Calculated properties

- α-cristobalite SiO2(101) with 4.9 Q3 silanols (single Si-OH) per nm², reaction O-Mo(NtBu)2(NMe2)* → O-MoH(NtBu)2* + MeN=CH2 (β-hydride elimination; following O-H* + Mo(NtBu)2(NMe2)2 → O-Mo(NtBu)2(NMe2)* + HNMe2; the grafted Mo is bonded to one O of the surface), 1.63 nm² simulation cell: r²SCAN+rVV10 ZPE correction to Ea -0.12 eV, ZPE contribution to the reaction energy, taken to the separated products -0.19 eV
- diamond cubic Si in Fd-3m, As_{Si}-F_{i} pair, spin-1/2 center with charge +1, near-Cs symmetry: HSE06 (remark: this charge is never the stable one; probably depends on the cell's size) total spin population on the As atoms 0.05 electrons, total spin population on the F atoms 0.02 electrons, total spin population on the Si atoms 0.93 electrons